Computed values

α-Al₂O₃ in R-3c, rhombohedral, W in an interstitial position (Wᵢ)
functional: G₀W₀@r²SCAN + r²SCAN relaxation energies
remark: a lower state may be missing; spin-orbit coupling matters here, and is left out; less sure for a partly filled d or f shell; the host's gap may be too narrow; not converged with the cell's size; not checked against measurements
transition level above valence band (+1/0): 7.04 eV
transition level above valence band (0/-2): 8.12 eV

Ti-decorated bcc Mo Σ11(332)[1-10] symmetric tilt GB, substituting for Mo, 1.07 solute atoms per nm²
functional: PBEsol + Landauer transport
remark: the same calculation in r2SCAN missed its lab check on pure metals' clean boundaries; the solute hardly binds there; the solute's site lies off the boundary plane; may not be converged
specific resistance added to the clean boundary's: -0.022 fΩ m²
specific resistance: 0.863 fΩ m²
mean electron reflection probability: 51.8 %
Landauer conductance per area: 0.6006 ×10¹⁵ S/m²

gaseous IrBr2, name: iridium dibromide
functional: PBE0-D3(BJ)//ωB97X-D3(BJ)
remark: not checked against measurements; a ground state's spin is unsure
adiabatic ionization energy: 9.44 eV

the gas-phase protolysis Rh(cod)Cp + N2H4 → Rh(NH2NH)(cod) + CpH, cod: 1,5-cyclooctadiene
functional: ωB97M-V//ωB97X-D3(BJ)
Eckart tunneling factor at the highest transition state (100 °C): 1.1
Eckart tunneling factor at the highest transition state (200 °C): 1.1
Eckart tunneling factor at the highest transition state (300 °C): 1
Eckart tunneling factor at the highest transition state (400 °C): 1

amorphous SiO₂ slab with 4.1 Si-bound CH₃ groups per nm² of surface, etch step (*O)2Si(CH3)2 + HCl(g) → (*O)SiCl(CH3)2 + *OH (HCl breaking the Si-O back bond), at the Si that starts bonded to O at 1.64, O at 1.65, C at 1.84 and C at 1.85 Å, whose 1.65 Å bond breaks, 1.45 nm² cell
functional: r²SCAN+rVV10
remark: may include the release of crowding strain; one patch of a glass that a learned potential made; one site of one small amorphous model
calculated gap of the thin slab with its surface states (with the products adsorbed): 6.18 eV

zinc blende AlN doped with 25% La on the cation sites, stress-free, one quasi-random Al36La12N48 cell
functional: r²SCAN+rVV10
remark: not checked against measurements
energy relative to the wurtzite phase: -66.5 meV per formula unit

wz-ZnO with a cation-site Mg concentration of 50%, (0001) film at +2% biaxial strain, one quasi-random Zn24Mg24O48 cell, uniform polarization reversal through the layered hexagonal structure
functional: PBEsol
spontaneous polarization (half the charge switched along c): 70.7 μC/cm²

cyclo[C(CH2CH3)CH2CH2CHCHCH] adsorbed on Ru(10-11)
functional: RPBE//rev-vdW-DF2
remark: the same calculation in rev-vdW-DF2 missed its lab check
adsorption energy (negative if bound): -0.80 eV
formation energy (against CH4(g) and H2(g)): 7.89 eV

InGaZnO₄ in a low-density amorphous state at 5.24 g/cm³, O atom (bonded to 1 In, 1 Ga and 1 Zn; 2.87 Å from the defect) at an O vacancy (charge +2; the missing O was bonded to 2 In, 1 Ga and 1 Zn; nearest metals Zn at 1.9 Å, Ga at 2.0 Å, In at 2.3 Å, In at 3.1 Å and In at 3.6 Å)
functional: LAK on r²SCAN geometries
remark: such values missed their lab check; a learned potential made the glass; includes a lasting rearrangement of the glass
quadrupole coupling C_Q of ¹⁷O: 4.42 MHz

intermediate of the gas-phase ligand exchange CoCp2 + AlH3 → CoHCp + AlH2Cp, doublet, with both the old and the new bonds
functional: ωB97X-D3(BJ)
Co-C distance (bond that the reaction breaks): 2.14 Å
Co-C Mayer bond order (bond that the reaction breaks): 0.93
Al-H distance (bond that the reaction breaks): 1.73 Å
Al-H Mayer bond order (bond that the reaction breaks): 0.47
Co-H distance (bond that the reaction forms): 1.54 Å
Co-H Mayer bond order (bond that the reaction forms): 0.54

interstitial H in amorphous In-Ga-Zn oxide (In:Ga:Zn = 5:1:6), 162-atom sample no. 7
functional: HSE06
remark: a learned potential made the glass; the activation energy is too high, to judge by measurements
long-range migration barrier from the deepest site (charge +1): 1.22 eV

aqueous-phase reaction in which peroxyacetic acid oxidizes the Si–H bond of the silicon model cluster Si(SiH₃)₂(OH)–H, 3 further explicit waters, etchant at 1 mol/L, an alternative to the lowest path found, one-step oxidation
functional: ωB97M-V/SMD//B3LYP-D4
remark: this method missed its lab check; probably too high, as this functional overestimates saddles with a long O-O bond
Gibbs energy barrier at 25 °C (largest rise from the reactants or any minimum reached first): 127.8 kJ/mol

monoclinic (P21/c) ZrO2 with La on 12.5% of the cation sites and compensating vacancies on 3.12% of the O sites, stress-free, one quasi-random Zr28La4O62 cell
functional: HSE06
remark: not checked against measurements
calculated band gap (counting any defect levels): 5.2 eV

tetragonal perovskite O₃PbTi, Mo in an interstitial position (Moᵢ), in the growth that favours it most, with chemical potentials relative to the elements of -1.07 eV for Mo
functional: r²SCAN with HSE06 band edges
remark: a lower state may be missing; not checked against measurements
formation energy with Fermi level at valence band top (charge +3): -0.86 eV
formation energy with Fermi level at valence band top (charge +2): 0.65 eV

2H-MoS₂ in P6₃/mmc, hexagonal, vacancy–O defect pair (Va_Mo–O_S), 2H polytype, at the measured lattice, charge -2, atom: S with 1 S at 2.04 Å and 2 Mo at 2.40 to 2.42 Å, 1.7 Å from the defect
functional: HSE06 ΔSCF on r²SCAN geometries
remark: such values missed their lab check, which had only other elements
core-level S 2p binding-energy shift (relative to the perfect crystal): 0.35 eV

the reaction SiHI3* → SiI3* + H* on Ru/Si-terminated CsCl-type RuSi(110)
functional: RPBE//rev-vdW-DF2
remark: the path may rise further; it probably has a faster way to split; only an estimate, as no saddle converged; the reactant is unbound in this method, so this means little
activation barrier from the adsorbed reactant: 0.18 eV

aqueous C6H14NO3⁻, singlet, protonated at alcohol O ×2; ligand, in any protonation state: triethanolamine
functional: B3LYP-D4/C-PCM with no outer waters
highest harmonic wavenumber: 3074 cm-1

gaseous GeH3F, name: fluorogermane
functional: binary-encounter-Bethe (BEB) theory on Hartree-Fock orbitals with an ωB97M-V threshold
remark: not checked against measurements
electron-impact ionization rate coefficient (Maxwellian electrons, kT = 2 eV): 6.2e-17 m³/s
electron-impact ionization rate coefficient (Maxwellian electrons, kT = 3 eV): 6.8e-16 m³/s
electron-impact ionization rate coefficient (Maxwellian electrons, kT = 5 eV): 5.5e-15 m³/s
electron-impact ionization rate coefficient (Maxwellian electrons, kT = 10 eV): 3.2e-14 m³/s

amorphous Si3N4 with 4.3 NH2 and 4.3 NH per nm², reaction N-H* + Ru(EtCp)(dmpd) → N-Ru(EtCp)* + Hdmpd (Ru(EtCp)(dmpd) = (2,4-dimethylpentadienyl)(ethylcyclopentadienyl)ruthenium) at a full inhibitor layer of butanal (bound by butanal → C4H8O*; 0.9 per nm²), 1.16 nm² cell
functional: optB88-vdW//r²SCAN+rVV10
remark: not checked against measurements; from a constrained structure, not a true saddle; its edge-sharing tetrahedra may be unusually reactive; one patch of a glass that a learned potential made; the slab has a lower form
transition-state energy (relative to the separated reactants): 0.19 eV
shift of the transition-state energy by the inhibitor (inhibited less uninhibited surface, each at its best site): 0.13 eV

gaseous FeF2(CO)3, name: tricarbonyldifluoroiron
functional: ωB97M-V without VV10//ωB97X-D3(BJ)
dipole moment: 2.31 D

monoclinic HfO2 in P21/c, Sn on Hf's site next to interstitial H, charge +1, atom: Sn with 7 O at 2.02 to 2.35 Å, part of the defect
functional: HSE06 ΔSCF on r²SCAN geometries
remark: such values missed their lab check, which had only other elements
core-level Sn 3d binding-energy shift (relative to Sn on Hf's site at charge 0): 0.45 eV

amorphous InGaZnO_x (In/Ga/Zn molar ratio 10/1/1), 105 O atoms, defect-free, quenched sample 1
functional: r²SCAN with semicore states
remark: such values missed their lab check; a learned potential made the glass
mean size of the quadrupole coupling C_Q of ¹⁷O (over all): 3.03 MHz
mean size of the quadrupole coupling C_Q of ¹⁷O (over the 38 bonded to 3 metals): 4.48 MHz
mean size of the quadrupole coupling C_Q of ¹⁷O (over the 67 bonded to 4 metals): 2.20 MHz

the reaction Ni(CH2CHCH2)2* → Ni(CH2CHCH2)(CH2CHCH)* + H* on Si-terminated NiSi2(111)
functional: rev-vdW-DF2
remark: this method missed its lab check
activation barrier from the adsorbed reactant: 1.34 eV
energy of the transition state relative to the gas-phase reactant: -1.55 eV

amorphous InGaZnO_x (In/Ga/Zn molar ratio 3/1/2), O atom (bonded to 2 In and 1 Ga; 2.46 Å from the defect) at an O vacancy holding two H (charge 0; as two H on metals; the missing O was bonded to 4 In; nearest metals In at 1.9 Å, In at 2.2 Å, In at 2.4 Å, In at 2.4 Å and Ga at 3.4 Å)
functional: r2SCAN
remark: not checked against measurements; a learned potential made the glass; with the core hole its sign may differ
initial-state O 1s binding-energy shift (relative to its element's mean in the defect-free film): 0.42 eV
initial-state O 1s binding-energy shift (relative to the same atom without the defect): -0.04 eV